{"compound": "Y-Ti-Rh compound YTi2Rh3", "space_group": "P4/mmm", "method": "r2SCAN", "atomic volume [Å3/atom]": 16}
{"compound": "niobium germanide (NbGe2)", "space_group": "P3212", "system": "Bi substituting for Ge, substituted fraction x = 1/18", "method": "HSE06", "density of states within about 0.4 eV of the Fermi energy [states/eV per atom]": 0.292}
{"compound": "strontium copper oxide (SrCu7O12)", "space_group": "Im-3", "system": "neutral vacancy on the O sublattice, calculated in a cell of 40 atoms", "method": "HSEsol", "density of states within about 0.4 eV of the Fermi energy [states/eV per atom]": 0.249}
{"compound": "Mg-Rh-Bi compound Mg6RhBi2", "space_group": "P-62m", "system": "(10-10) surface plane, 7.0 Å thin film", "method": "optB88-vdW", "computed band gap [eV]": 0.0}
{"compound": "Ta-Rh-Co-Zn compound TaRhCoZn", "space_group": "I-4m2", "system": "neutral Zn on the Rh site, calculated in a cell of 32 atoms", "method": "SOGGA", "density of states within about 0.4 eV of the Fermi energy [states/eV per atom]": 0.488}
{"compound": "(010) As1 Ir1 Te1 surface", "space_group": "P21/c", "system": "12.3 Å thin film", "method": "LDA", "remark": "doubtful: the gap is so narrow that the bands may be crossed or inverted", "computed direct gap Eg,dir [eV]": 0.119}
{"compound": "Ga11 Ge6 O30 Sc1", "space_group": "P1", "method": "MACE-MPA-0 (machine-learned potential)", "ΔEf [eV per atom]": -2.0}
{"compound": "Ge1 O8 Si1 Sr4", "space_group": "Pc", "method": "SevenNet-0+D3(BJ) (machine-learned potential)", "ΔEf [eV per atom]": -2.9}
{"compound": "Au-Cu-In compound Au2CuIn", "space_group": "I4/mmm", "system": "(100) surface plane, 4.2 Å thin film", "method": "LDA", "density of states within about 0.2 eV of the Fermi energy [states/eV per atom]": 0.384}
{"compound": "scandium indium nitride (Sc4InN3)", "space_group": "P63/mmc", "system": "neutral Sc self-interstitial, vs. pure elements, 48 atoms/cell", "method": "MS1", "remark": "doubtful: it includes the strain energy of another functional's geometry", "energy of formation [eV]": 3.2}
{"compound": "platinum palladium telluride (PtPd3Te8)", "space_group": "P-3m1", "method": "PET-OMat-S (machine-learned potential)", "K0 [GPa]": 54}
{"compound": "cobalt hafnium silicide (Co2Hf3Si4)", "space_group": "C2/m", "method": "HSE06", "density of states within about 0.2 eV of the Fermi energy [states/eV per atom]": 0.345}
{"compound": "barium copper oxide (Ba2Cu2O3)", "system": "(100) surface slab, slab thickness of about 13 Å, surface indexed in the ordered cell", "method": "HSE06", "VBM depth below vacuum [eV]": 4.5}
{"compound": "yttrium aluminum selenide (Y4AlSe2)", "space_group": "Cmcm", "method": "HSE06", "computed band gap [eV]": 0.0}
{"compound": "Mo-Co compound Mo3Co", "space_group": "Pm-3n", "system": "Ni substituting for Co, substituted fraction x = 1/8", "method": "MS1", "density of states within about 0.4 eV of the Fermi energy [states/eV per atom]": 0.862, "spin polarisation near the Fermi level [%]": -14.66, "M_tot per cell [μ_B]": 12.78, "largest single-site spin moment (m_max) [μ_B]": 1.477}
{"compound": "Mg-La-Pt-Al compound MgLa2Pt2Al3", "space_group": "Cm", "system": "(010) surface plane, 6.5 Å thin film", "method": "HSE06", "computed band gap [eV]": 0.0}
{"compound": "Ta-Ni compound TaNi5", "space_group": "C2/m", "system": "(100) surface plane, 7.6 Å thin film", "method": "PBEsol", "density of states within about 0.2 eV of the Fermi energy [states/eV per atom]": 1.212}
{"compound": "magnesium zinc oxide (MgZn7O8)", "space_group": "C2", "system": "neutral vacancy on the Zn sublattice (site 4 of 4), calculated in a cell of 32 atoms", "method": "MS0", "computed widest DOS gap near the Fermi level EF [eV]": 1.296, "computed ε(lowest unoccupied) − ε(highest occupied) [eV]": 0.000}
{"compound": "La3Rh9B2Ge", "space_group": "P-3m1", "system": "C substituting for B, 25% C", "method": "r2SCAN", "lattice parameter along the a axis [Å]": 6.133, "unit-cell parameter c [Å]": 7.649, "average nearest-neighbor distance at the 6-coordinate dopant site [Å]": 2.050, "relative change in volume per atom [%]": -0.226}
{"compound": "Al1 Ga1 In2 Mg2 O8", "space_group": "Cm", "method": "MACE-MPA-0 (machine-learned potential)", "Hill shear modulus [GPa]": 70.04, "E_VRH [GPa]": 181.6, "highest Γ-point phonon frequency of the simulation cell [cm-1]": 640.7, "energy relative to the composition-weighted average of Mg2GaAl3O8 and Mg2GaIn3O8 in their R3m forms [meV per atom]": 40.18, "polycrystalline Poisson's ratio ν (Hill average)": 0.296, "speed of sound (longitudinal, polycrystalline) [km/s]": 6.862}
{"compound": "silver mercury indium sulfide (AgHg2InS4)", "space_group": "Cm", "system": "(010) surface plane, 8.2 Å thin film", "method": "LDA", "remark": "doubtful: it includes the strain energy of another functional's geometry", "specific surface energy [J m-2]": 0.5}
{"compound": "L-Mg2NF", "method": "r2SCANh", "computed widest DOS gap near the Fermi level EF [eV]": 3.620, "computed ε(lowest unoccupied) − ε(highest occupied) [eV]": 3.620}
{"compound": "Mg4RhNi", "space_group": "I422", "method": "MACE-MPA-0 (machine-learned potential)", "K0 [GPa]": 58}
{"compound": "V-Cu-Al compound VCuAl", "system": "(001) surface slab, thickness ≈ 8 Å, Ag substituted for the outermost Cu", "method": "optB86b-vdW", "density of states within about 0.2 eV of the Fermi energy [states/eV per atom]": 0.681}